Compound; Case; Functional; Remark; Result
hydroxylated α-cristobalite SiO2(101) (single silanols, 4.9 OH/nm²); reaction O-H* + ZrCp(NMe2)3 → O-Zr(NMe2)3* + CpH (first ligand exchange), calculated in a cell of 1.63 square nanometers; r²SCAN+rVV10; "not checked against measurements; includes a rearrangement after desorption; other bonds change too"; E_des of the gas-phase product -0.51 eV
β-Si3N4(0001) with 6.0 NH2 and 6.0 NH per nm²; "etch step (*N)2SiF2 + HF(g) + NH3(g) → (*N)SiF3 + *NH + NH3(g) (HF breaking the Si-N back bond, with NH3 as the proton's relay; once the site has reacted with 1 HF; the site also has a dative bond to *NH2), 1.50 nm² cell"; r²SCAN+rVV10; "not checked against measurements; a better way to the gas may need less"; desorption energy of the volatile product 0.38 eV
(2×1) Si(100) with one fluorine atom chemisorbed on each atom of the surface dimers; "etch step (*Si)2SnF2 → the surface without it + SnF2(g) (SnF2 leaving; once the site has reacted with 1 F2; Sn in place of the reacting Si atom), computational cell spanning 1.18 nm² in the surface plane"; HSE06-D3(BJ)//r²SCAN+rVV10 with a ωB97M-V cluster correction; "r2SCAN+rVV10 missed its lab check on desorption; the product is barely a minimum"; desorption energy E_des of the volatile product 0.86 eV
W(110) with 3.5 Br per nm² on its terrace; etch step *WBr4 + *Br → WBr5(g) (the W is an adatom, and takes Br from the terrace), 1.13 nm² cell; rev-vdW-DF2//r²SCAN+rVV10; "not checked against measurements; a structure isn't fully relaxed; other bonds change too; the open-shell product is less sure"; E_des of the product from its lowest-energy adsorbed state found 6.01 eV
(2×1) Ge(100) with one fluorine atom chemisorbed on each atom of the surface dimers; "etch step (*Ge)GeF3 + HCl(g) → *GeH + GeClF3(g) (HCl breaking the last Ge-Ge back bond; once the site has reacted with 2 F2), computational cell spanning 1.28 nm² in the surface plane"; RPBE//r²SCAN+rVV10; "not checked against measurements; a better way to the gas may need less; may include the relief of strain in an etched pit; other bonds change too"; desorption energy E_des of the volatile product -0.28 eV
MgCl2(10-14) slab; ligand transfer Cl* + HI → I* + HCl, which hands I to a top Mg atom (originally bonded to 5 Cl), simulation cell with a 1.56 nm² cross-section parallel to the surface; RPBE//r²SCAN+rVV10; "not checked against measurements; includes a rearrangement after desorption"; desorption energy of the volatile product -0.42 eV
θ-TaN(0001), with a full layer of NH in the places of the next N; reaction N-H* + Ta(NtBu)(NEtMe)3 → N-Ta(NtBu)(NEtMe)2* + HNEtMe (first ligand exchange), 0.89 nm² cell; RPBE//r²SCAN+rVV10; "not checked against measurements; includes a rearrangement after desorption; its electronic state is in doubt"; desorption energy of the gas-phase product -1.44 eV
(110)-oriented rutile TiO2 whose fluorinated surface holds 5.2 terminal and 5.2 bridging F ligands per square nanometre; etch step *TiF + *O + HF(g) + H2O(g) → *TiF-F + *O-H + H2O(g) (HF splitting its H-F bond over TiF and O, with H2O as the proton's relay), simulation cell with a 1.15 nm² cross-section parallel to the surface; RPBE//r²SCAN+rVV10; "not checked against measurements; a better way to the gas may need less; sensitive to the slab's thickness; the product is barely a minimum; the surface is metastable, as it has a lower form"; desorption energy of the volatile product 0.17 eV